We ran r2SCAN on Si at the Ge position (Si_Ge) in trigonal Ca3IrIn3Ge2 (P31m, No. 157) (1/6 substitution) and found that its average DOS within approximately ±0.4 eV of the Fermi level is 0.491 states/eV per atom.
When K at the Sr position (K_Sr) in orthorhombic SrH2O2 (Pnma, No. 62) (1/8 substitution) is calculated with LDA, the total magnetization of the cell is 0.915 μ_B and the highest spin magnetic moment among all atomic sites is 0.156 μ_B.
We ran PBEsol on a neutral Rh vacancy (site 3 of 3) in Sr8Rh5 (Pm-3m) (26-atom cell) and found that its average DOS within approximately ±0.4 eV of the Fermi level is 0.654 states/eV per atom.
We ran HSE06 on a nanosheet of orthorhombic MoSTe (Imm2, No. 44) (layer count 1) and found that its calculated band gap is 1.6 eV.
We ran EAM (force field) on a cubic MgZrNi2(110) slab (Fm-3m, No. 225) (4.4 Å thick film) and found that its specific surface energy is 1.3 J/m2.
We ran r2SCAN on a hexagonal Mg3Sc3CuGe2(10-10) slab (P-62m, No. 189) (18.1 Å thick film) and found that its specific surface energy is 1.3 J/m2.
When As at the N position (As_N) (next to 3 Sc and 3 Zr) in rhombohedral Sc3Zr5N8 (R-3m, No. 166) (1/16 substitution) is calculated with HSE06, the average DOS within approximately ±0.4 eV of the Fermi level is 0.222 states/eV per atom.
When a nanosheet of Ge2Bi2Se5 is calculated with vdW-DF3-opt2, the IP is 5.8 eV.
When orthorhombic MnCo3Pt7Ni5 (Imm2, No. 44) is calculated with PBEsol+DMFT, the largest persistent d-electron local moment in the paramagnet is 3.722 μ_B and the highest instantaneous on-site magnetic moment of the d electrons is 3.860 μ_B.
When hexagonal Nb3Te4 (P6_3/m, No. 176) is calculated with rev-vdW-DF2, the average DOS within approximately ±0.4 eV of the Fermi level is 0.474 states/eV per atom.
We ran HSE06+D3 on monoclinic bismuth(III) selenide (C2/m, No. 12) and found that its a is 7.159 Å, its b is 4.135 Å, its unit-cell parameter c is 10.14 Å, its calculated density is 7.459 g/cm^3, its average nearest-neighbor distance ⟨dNN⟩ is 2.885 Å and its average distance between Bi and its 6 nearest neighbours is 2.954 Å. In experiments on Bi2Se3 (R-3m), the density is 7.51 g/cm³ (298 K).
We ran HSE06 on SmTiGe (I4/mmm) and found that its calculated band gap is 0.0 eV.
When monoclinic LaY3Ru4Pb4Si4 (Cm, No. 8) is calculated with r2SCAN, the calculated density is 8.534 g/cm^3, the average nearest-neighbor distance ⟨dNN⟩ is 2.599 Å, the a is 9.009 Å, the b is 8.592 Å, the unit-cell parameter c is 9.363 Å and the conventional unit-cell parameter β is 109.9 degrees.
When monoclinic Ag2Cu2AlInGa2Se4Te4 (C2, No. 5) is calculated with PET-MAD-S 1.6 (machine-learned potential), the V/N is 27 Å^3/atom.
We ran r2SCAN on Pt10CuAg (Cm) and found that its average DOS within approximately ±0.4 eV of the Fermi level is 1.315 states/eV per atom and its E_mix (ref. Pt5Cu and Pt5Ag, both Amm2) is 5.137 meV/atom.
When a (001) slab of YAgS2 (≈12-Å-thick layer, indices in the ordered crystal's lattice basis) is calculated with HSE06, the IP is 6.0 eV.
When Si at the P position (Si_P) (next to 3 B and 1 Ga) in trigonal GaB2P2Sb (P3m1, No. 156) (1/8 substitution) is calculated with r2SCAN, the energy of substitution is 0.3 eV.
When an orthorhombic Ca2LaIr(110) slab (Pnma, No. 62) (8.9 Å thick film) is calculated with PBEsol, the average nearest-neighbor distance ⟨dNN⟩ is 2.695 Å, the film thickness (nucleus to nucleus) is 7.667 Å and the minimum nearest-neighbour distance is 2.456 Å.
We ran r2SCAN on a D022-TiNi3(100) slab (7.1 Å thick film) and found that its average DOS within approximately ±0.2 eV of the Fermi level is 0.848 states/eV per atom.
We ran PBEsol+D3+SOC on a sheet of In2Ga2S3Se (Cm) (1 layer) and found that its calculated minimum direct band gap is 1.983 eV.
When a (111) slab of Fr2PtI6 (≈13-Å-thick layer, indices in the ordered crystal's lattice basis) is calculated with HSE12, the calculated band gap is 1.8 eV.
We ran PBEsol on a neutral Al-on-Zn antisite in Zn3Al2Te6 (R3) (33-atom cell) and found that its calculated largest eigenvalue gap in the neighborhood of the Fermi level is 1.398 eV and its calculated electronic gap between occupied and empty levels is 0.000 eV.
When a neutral Cu-on-Au antisite (Cu_Au) in monoclinic AuCu4Si (C2/m, No. 12) (supercell size: 24 atoms, reference: pure elements) is calculated with MS-B86bl (remark: doubtful: it includes the strain energy of another functional's geometry), the E_form is 0.4 eV.
We ran HISS on Ba at the Sr position (Ba_Sr) in cubic perovskite STO (1/8 substitution) and found that its calculated largest eigenvalue gap in the neighborhood of the Fermi level is 4.092 eV and its calculated electronic gap between occupied and empty levels is 4.092 eV. Measurements on undoped SrTiO3 (Pm-3m) find a band gap of 3.2 eV (bulk).